Simulation summary

TASK run on vacant O site with 2 N occupying 2 adjacent O sites, near the amorphous La₂O₃/amorphous SiO₂ interface, 0.5 Å into the a-La₂O₃ from interface 1 (remark: one site in one model; one charge is only metastable; involves a charge at which the stack's own anions bond to each other; the same calculation in HSE06 missed its lab check) finished: (+3/+2) charge transition level above the a-La₂O₃ VBM = -0.39 eV